MgBa2SO6(110) (Fm-3m), 5.5 Å slab | optB88-vdW | electron affinity: 2.97 eV
K2CuCoH6, (11-20) film, about 11 Å thick (on the ordered crystal's own axes), with Cl for the outermost H | PBEsol | electron affinity: 4.74 eV
ordered HfS1.2Se0.8 (C2/m), 2D sheet, number of layers: 2 | r2SCAN+D3(BJ) | electron affinity: 5.04 eV
InLaOSe2(100) (P4/nmm), 6.1 Å slab | LDA | electron affinity: 3.70 eV